Calculated properties

With PBEsol on r²SCAN+rVV10 geometries, we obtain for Si-for-Al substitution at the (21-30) 180° domain wall of wurtzite-structure AlN (an IDB* with a kink every 2½ cells, whose step moves those kinks, at +4% biaxial strain across the polar axis, charge +1, one defect per 83 Å² of wall) (remark: not checked against measurements; uncorrected for its images' field, which can attract the wall) a barrier for the wall to step through the defect (easier direction) of 1.092 eV, a barrier for the wall to step through the defect (harder direction) of 1.094 eV, a highest overall climb for the wall to pass the defect (easier direction) of 1.149 eV and a highest overall climb for the wall to pass the defect (harder direction) of 1.195 eV.
With PBEsol on r²SCAN+rVV10 geometries, we obtain for Hf-for-Al substitution at the (21-30) 180° domain wall of wurtzite-structure AlN (an IDB* with a kink every 2½ cells, whose step moves those kinks, at +2% biaxial strain across the polar axis, charge +1, one defect per 82 Å² of wall) (remark: not checked against measurements; uncorrected for its images' field, which can attract the wall) a barrier for the wall to step through the defect (easier direction) of 0.520 eV, a barrier for the wall to step through the defect (harder direction) of 0.526 eV, a highest overall climb for the wall to pass the defect (easier direction) of 0.866 eV and a highest overall climb for the wall to pass the defect (harder direction) of 0.882 eV.